First-principles data

Task: estimate the HSE06 on r2SCAN geometries result for an In atom (bonded to 6 O at 2.09 to 2.49 Å) in indium zinc oxide (amorphous, 5 In per 1 Zn) (pristine structure from quench run 5) (remark: such values missed their lab check, which had only other elements; a learned potential made the glass).
Answer: C_Q (e²qQ/h) of ¹¹⁵In -193 MHz

Q: What does r²SCAN give for an In atom (bonded to 6 O; 3.78 Å from the defect) at interstitial H (charge -1; as a hydroxyl; nearest metals In at 2.6 Å, In at 2.8 Å, In at 2.8 Å, In at 2.8 Å and In at 3.2 Å) in indium zinc oxide (amorphous, 2 In per 1 Zn) (remark: such values missed their lab check, which had only other elements; a learned potential made the glass; it may ionize in a larger cell; metals trap two of the electrons, and in HSE06 such forms are almost never as stable as charge +1; includes a lasting rearrangement of the glass)?
A: The C_Q (e²qQ/h) of ¹¹⁵In is 153 MHz and the EFG asymmetry parameter η is 0.25.

Q: What does r²SCAN give for an In atom (bonded to 6 O; 2.91 Å from the defect) (the higher in coupling of 2 such) at interstitial H (charge +1; as a hydroxyl; nearest metals Ga at 2.4 Å, In at 2.6 Å, Ga at 2.6 Å, In at 2.9 Å and In at 2.9 Å) in amorphous oxide with a metal composition of In:Ga:Zn = 3:1:1 (remark: such values missed their lab check, which had only other elements; a learned potential made the glass)?
A: The C_Q (e²qQ/h) of ¹¹⁵In is -189 MHz and the EFG asymmetry parameter η is 0.46.

Q: What does HSE06 on r2SCAN geometries give for an In atom (bonded to 6 O; 3.66 Å from the defect) at interstitial H (charge +1; as a hydroxyl; nearest metals Ga at 2.4 Å, In at 2.6 Å, Ga at 2.7 Å, Ga at 2.7 Å and In at 3.2 Å) in amorphous oxide with a metal composition of In:Ga:Zn = 3:2:1 (remark: such values missed their lab check, which had only other elements; a learned potential made the glass)?
A: The C_Q (e²qQ/h) of ¹¹⁵In is -175 MHz.

Q: What does r²SCAN give for an In atom (bonded to 4 O; 3.25 Å from the defect) at an O vacancy holding one H (charge -1; as H on metal; the missing O was bonded to 3 In and 1 Ga; nearest metals In at 1.9 Å, Ga at 2.1 Å, In at 2.1 Å, In at 2.6 Å and In at 3.3 Å) in indium gallium oxide (amorphous, 2 In per 1 Ga) (remark: such values missed their lab check, which had only other elements; a learned potential made the glass; the structure isn't a minimum in HSE06; it may ionize in a larger cell; metals trap two of the electrons, and in HSE06 such forms are almost never as stable as charge +1)?
A: The C_Q (e²qQ/h) of ¹¹⁵In is 110 MHz and the EFG asymmetry parameter η is 0.83.

Task: estimate the LAK on r2SCAN geometries result for an In atom (bonded to 5 O; 2.77 Å from the defect) at interstitial H (charge -1; as a hydroxyl; nearest metals Ga at 2.3 Å, In at 2.6 Å, In at 2.8 Å, In at 2.8 Å and Ga at 3.0 Å) in amorphous oxide with a metal composition of In:Ga:Zn = 3:1:2 (remark: such values missed their lab check, which had only other elements; a learned potential made the glass; it may ionize in a larger cell; metals trap two of the electrons, and in HSE06 such forms are almost never as stable as charge +1).
Answer: C_Q (e²qQ/h) of ¹¹⁵In 106 MHz

Q: What does r²SCAN give for an In atom (bonded to 6 O; 2.86 Å from the defect) at an O vacancy with one H 2.0 Å away (charge -1; as H on metal; the missing O was bonded to 3 In and 1 Zn; the metals nearest to the vacant site are Zn at 1.5 Å, In at 2.0 Å, In at 2.3 Å, In at 2.8 Å and In at 3.0 Å) in amorphous In-Zn oxide (In:Zn = 1:1) (remark: such values missed their lab check, which had only other elements; a learned potential made the glass; it may ionize in a larger cell; metals trap two of the electrons, and in HSE06 such forms are almost never as stable as charge +1)?
A: The C_Q (e²qQ/h) of ¹¹⁵In is -166 MHz and the EFG asymmetry parameter η is 0.76.

Q: What does LAK on r2SCAN geometries give for an In atom (bonded to 6 O; 3.64 Å from the defect) at an O vacancy holding two H (charge +2; as one H on metal and a hydroxyl; the missing O was bonded to 3 In; nearest metals In at 2.2 Å, In at 2.3 Å, In at 2.4 Å, In at 3.2 Å and In at 3.2 Å) in amorphous In2O3 (remark: such values missed their lab check, which had only other elements; a learned potential made the glass)?
A: The C_Q (e²qQ/h) of ¹¹⁵In is -203 MHz.

Task: estimate the HSE06 on r2SCAN geometries result for an In atom (bonded to 6 O; to 5 O without the defect; 2.85 Å from the defect) at interstitial H (charge -1; as a hydroxyl; nearest metals Ga at 2.6 Å, Ga at 2.7 Å, In at 2.9 Å, Ga at 3.0 Å and Ga at 3.4 Å) in am-InGaZnO4 (remark: such values missed their lab check, which had only other elements; a learned potential made the glass; metals trap two of the electrons, and in HSE06 such forms are almost never as stable as charge +1; includes a lasting rearrangement of the glass).
Answer: C_Q (e²qQ/h) of ¹¹⁵In 327 MHz

Q: What does LAK on r2SCAN geometries give for an In atom (bonded to 5 O; 3.46 Å from the defect) at an O vacancy holding one H (charge +1; as H on metal; the missing O was bonded to 1 In and 2 Ga; nearest metals Ga at 1.6 Å, In at 2.5 Å, Ga at 2.8 Å, Ga at 2.8 Å and In at 3.2 Å) in amorphous oxide with a metal composition of In:Ga:Zn = 2:3:1 (remark: such values missed their lab check, which had only other elements; a learned potential made the glass; includes a lasting rearrangement of the glass)?
A: The C_Q (e²qQ/h) of ¹¹⁵In is -243 MHz.

Task: estimate the LAK on r2SCAN geometries result for an In atom (with a share of the trapped electrons; neighbours O at 2.12, 2.13, 2.15 and 2.36 Å; nearest metal In at 2.90 Å; 1.72 Å from the defect) at an O vacancy holding one H (charge -1; as H on metal; the missing O was bonded to 4 In; nearest metals In at 1.7 Å, In at 1.8 Å, In at 2.2 Å, In at 2.4 Å and Zn at 3.2 Å) in amorphous In-Ga-Zn oxide (In:Ga:Zn = 5:1:3) (remark: such values missed their lab check, which had only other elements; a learned potential made the glass; it may ionize in a larger cell; metals trap two of the electrons, and in HSE06 such forms are almost never as stable as charge +1).
Answer: C_Q (e²qQ/h) of ¹¹⁵In -199 MHz and EFG asymmetry parameter η 0.41

Q: What does HSE06 on r2SCAN geometries give for an In atom (bonded to 5 O at 2.06 to 2.23 Å) in indium gallium oxide (amorphous, 1 In per 1 Ga) (pristine structure from quench run 6) (remark: such values missed their lab check, which had only other elements; a learned potential made the glass)?
A: The C_Q (e²qQ/h) of ¹¹⁵In is 368 MHz.

Task: estimate the r²SCAN result for an In atom (bonded to 6 O; 3.91 Å from the defect) at an O vacancy holding two H (charge +2; as one H on metal and a hydroxyl; the missing O was bonded to 2 In and 2 Zn; nearest metals In at 2.1 Å, In at 2.2 Å, Zn at 2.6 Å, Zn at 3.1 Å and Zn at 3.2 Å) in amorphous oxide with a metal composition of In:Ga:Zn = 2:1:3 (remark: such values missed their lab check, which had only other elements; a learned potential made the glass).
Answer: C_Q (e²qQ/h) of ¹¹⁵In -213 MHz and EFG asymmetry parameter η 0.89

Task: estimate the r²SCAN result for an In atom (bonded to 6 O; 2.65 Å from the defect) at interstitial H (charge +1; as a hydroxyl; nearest metals In at 2.5 Å, In at 2.7 Å, In at 2.9 Å, In at 3.2 Å and In at 3.3 Å) in indium gallium oxide (amorphous, 3 In per 1 Ga) (remark: such values missed their lab check, which had only other elements; a learned potential made the glass).
Answer: C_Q (e²qQ/h) of ¹¹⁵In -168 MHz and EFG asymmetry parameter η 0.72

Task: estimate the LAK on r2SCAN geometries result for an In atom (bonded to 5 O; 3.99 Å from the defect) at an O vacancy holding two H (charge +2; as one H on metal and a hydroxyl; the missing O was bonded to 2 Ga and 1 Zn; nearest metals Ga at 1.8 Å, Ga at 1.9 Å, Zn at 2.6 Å, Ga at 2.9 Å and Ga at 3.7 Å) in amorphous oxide with a metal composition of In:Ga:Zn = 1:4:1 (remark: such values missed their lab check, which had only other elements; a learned potential made the glass).
Answer: C_Q (e²qQ/h) of ¹¹⁵In -134 MHz

Q: What does LAK on r2SCAN geometries give for an In atom (bonded to 6 O; 3.90 Å from the defect) at an O vacancy (charge +2; the missing O was bonded to 2 In, 1 Ga and 1 Zn; nearest metals Zn at 2.2 Å, Ga at 2.3 Å, In at 2.5 Å, In at 2.5 Å and Ga at 3.2 Å) in amorphous In-Ga-Zn oxide (In:Ga:Zn = 4:1:1) (remark: such values missed their lab check, which had only other elements; a learned potential made the glass; includes a lasting rearrangement of the glass)?
A: The C_Q (e²qQ/h) of ¹¹⁵In is -186 MHz.